Calculations on H interstitial defect in a low-density amorphous InGaZnO₄ network (5.24 g cm⁻³) with HSE06 (relaxed in HSE06) (remark: a learned potential made the glass; not checked against measurements; the RPA puts such levels lower in energy; some of its traps are shallow in r2SCAN, and may ionise in a larger cell) yield a standard deviation over sites of the transition level (+1/-1) of 0.23 eV and a standard deviation over sites of the transition level (+1/-1, after any downhill hop at each charge) of 0.21 eV.

Calculations on the reaction RuO4 → RuO3* + O* at a full inhibitor layer of aniline (bound by aniline → C6H6N* + ½ H2; 5.4 per nm²), less one molecule per cell, on clean copper (111) surface (supercell area 1.48 nm², p_gas = 10 Pa) with transition-state theory on optB88-vdW//r2SCAN+rVV10 (remark: not checked against measurements; from a constrained structure, not a true saddle; the rate leaves out the wait in a deeper state, so may be far too fast; the top may be a constrained point on the way into the layer; with estimated vibrations) yield a log10 of the reverse rate constant in s⁻¹ (250 °C) of -6.2 and a log10 of the reaction probability per collision (250 °C) of -8.6.

With rev-vdW-DF2 on r2SCAN+rVV10 geometries, we obtain for the reaction Si-O + HCl → Si-Cl + H-O of one molecule with one Si-O bond in amorphous-phase SiO₂ (typical-bond average, N = 3) (remark: barely checked against measurements; a learned potential made the glass; probably about 0.2 eV too low, to judge by coupled cluster on molecules; at some sites the attacked bond doesn't fully break) a transition-state energy (relative to the free gas and the empty glass) of 1.50 eV and an activation barrier (from the molecule's lowest state beside the bond) of 1.69 eV.

With r2SCAN, we obtain for Mo at the (10-11)[1-210] symmetric tilt grain boundary in hcp Ru (substituting on the most open Ru site, one solute atom per 0.66 nm²) (remark: this method missed its lab check) a segregation energy from a substitutional site in bulk Ru (negative if bound) of -0.23 eV.

With B2GP-PLYP-D3(BJ)//ωB97X-D3(BJ), we obtain for the gas-phase dissociative electron attachment e⁻ + NiCl2(C2H4) → NiCl(C2H4)⁻ + Cl (remark: not checked against measurements; the double hybrid and the other functionals disagree) a thermochemical threshold energy at 0 K of 0.02 eV.

Calculations on Cu on Al's site in alpha-Al2O3 (R-3c) (neutral, 2 unpaired electrons, 1e20 defects/cm³) with PBEsol (partly with r2SCAN force constants) + T-matrix and Boltzmann transport (remark: the same calculation in r2SCAN missed its lab check; leaves out scattering by the defect's spin or reorientation) yield a mean phonon-defect scattering rate (2 THz) of 0.24 ns⁻¹, a mean phonon-defect scattering rate (3 THz) of 1.6 ns⁻¹, a mean phonon-defect scattering rate (4 THz) of 7.1 ns⁻¹, a mean phonon-defect scattering rate (6 THz) of 96 ns⁻¹, a mean phonon-defect scattering rate (8 THz) of 88 ns⁻¹ and a mean phonon-defect scattering rate (12 THz) of 64 ns⁻¹.

With LDA on r2SCAN+rVV10 geometries, we obtain for a hexagonal wurtzite ZnO(0001) slab between the N-terminated (111) surfaces of two TaN electrodes shorted together (tFE = 8 cation layers, TaN (rock salt) strained to the FE, abrupt interfaces, single domain) (remark: not checked against measurements; an electrode reconstructed; sensitive to the k-mesh; carriers spilled into the film in r2SCAN+rVV10, so barriers and fields reflect a pinned band edge, not the interface) an out-of-plane electric field in the film (negative if it opposes the polarization) of 3.2 MV/cm.

With optB88-vdW//r2SCAN+rVV10, we obtain for the reaction MoCl5 → MoCl5* (between the inhibitors) at a full inhibitor layer of butylamine (bound by BuNH2 → C4H10N* + ½ H2; 5.9 per nm²), less one molecule per cell, on clean molybdenum (110) surface (1.54 nm² supercell) (remark: not checked against measurements; the adsorbed precursor is ionized, so this holds only at about one per cell; the top may be a constrained point on the way into the layer) an activation barrier (from the adsorbed state) of 0.73 eV.

With optB88-vdW//rev-vdW-DF2, we obtain for the reaction Rh(cod)(Cp)* → Rh(cyclo[CH2CH2CHCHCH2CHCHCH])(Cp)* + H* on Rh(111) precovered with 3.8 NH per nm² (1.57 nm² cell, cod: 1,5-cyclooctadiene) (remark: the same calculation in rev-vdW-DF2 missed its lab check on clean surfaces' barriers) an activation barrier from the adsorbed reactant of 0.77 eV.

Calculations on N-site Se in β-silicon nitride (charge -3, on the N site with 3 Si at 1.73 to 1.74 Å, atom: Se with 5 Si at 2.30 to 2.90 Å and 6 N at 2.67 to 2.93 Å, part of the defect) with PBEsol ΔSCF on r2SCAN geometries (remark: such values missed their lab check, which had only other elements) yield a core-level Se 3d binding-energy shift (relative to Se on N's site at charge +1) of -4.44 eV.

With r2SCAN ΔSCF on r2SCAN+rVV10 geometries, we obtain for a Cl atom (in Cl2Ga; bonded to Ga) of reacted GaCl3 (split into Cl2Ga (on Ir) and Cl (on Ir)) on adsorbate-free Ir(111) (adsorbate coverage of 0.98 per nm²) (remark: its lab check passed, but had no case like this; other products may be lower) a core-level Cl 2p3/2 binding energy (from the Fermi level, calibrated to one measured line) of 198.02 eV.

Calculations on lutetium-doped tetragonal Hf₀.₅Zr₀.₅O₂ (space group P42/nmc) with Lu on 6.25% of its cation sites and compensating vacancies on 1.56% of its O sites (on a (111) polar-phase template at +2% epitaxial strain, in its own energetically favored orientation, one Hf₁₅Zr₁₅Lu₂O₆₃ quasirandom configuration) with r2SCAN+rVV10 (remark: the tetragonal cell is distorted, and is tetragonal only on average) yield an effective coordination number of O of 3.3 and a mean bond length of O of 2.148 Å.

With LC-ωPBE-D3(BJ)/SMD//B3LYP-D4 with no outer waters, we obtain for the aqueous conversion of [Hg(CH3N5)(OH)(H2O)2]⁺ (distorted seesaw, singlet, ligand bound by 1 ring N, protonated at ring N) to [Hg(CH3N5)(OH)(H2O)]⁺ (T-shaped, singlet, ligand bound by 1 ring N, protonated at ring N) (balanced by liquid water; ligand, in any protonation state: 5-aminotetrazolate) (remark: not checked against measurements) a standard Gibbs energy change at 25 °C of -8.4 kJ/mol.

Calculations on titanium-doped ZrO₂ in the polar Pca2_1 phase, Ti on 6.25% of cation sites (on a (001) polar-phase template at -1% epitaxial strain, in its own energetically favored orientation, one Zr₃₀Ti₂O₆₄ quasirandom configuration) with PBEsol (remark: not checked against measurements) yield an energy relative to the polar Pca21 film of 0.0 meV per formula unit.

Calculations on a surface Hf atom (bonded to 3 O and 4 F, and to O of the adsorbate; 2.1 Å below the adsorbate-free surface's top heavy atom) beside intact adsorbed acetic acid on fluorinated (-111) face of monoclinic-phase HfO₂ carrying 18.3 fluorine atoms per square nanometer (adsorbate coverage of 0.76 per nm²) with PBEsol ΔSCF on r2SCAN+rVV10 geometries (remark: its lab check passed, but had no case like this; the surface is metastable, as it has a lower form; a bond of the surface opens; less sure for a transition metal in a compound) yield a core-level Hf 4f7/2 binding-energy shift (relative to the substrate's own line) of 0.99 eV.

Calculations on gaseous P(vinyl) (name: vinylphosphorus) with ωB97M-V without VV10//ωB97X-D3(BJ) yield a dipole moment of 0.48 D.

Calculations on B segregated to the Σ3 (111)[1-10] symmetric tilt GB in body-centred cubic W (boundary loaded with 1.44 solute atoms per nm²) with r2SCAN (remark: this method missed its lab check) yield a segregation energy from its most stable site in bulk W (negative if bound) (most stable site) of -3.57 eV.

Calculations on diffusion of Si-site As via Si vacancies in silicon-I (path: the lowest for long-range travel, charge -1) with r2SCAN (remark: a change of spin could lower the barrier; this method missed its lab check) yield a migration volume (positive if pressure raises the barrier) of -11.0 Å³, a slope of the migration barrier with tensile biaxial strain in the (001) plane (minimum over orientations) of 61 meV/%, a slope of the migration barrier with tensile biaxial strain in the (001) plane (maximum over orientations) of 104 meV/%, a slope of the migration barrier with tensile strain under uniaxial stress along [110] (minimum over orientations) of -39 meV/% and a slope of the migration barrier with tensile strain under uniaxial stress along [110] (maximum over orientations) of 96 meV/%.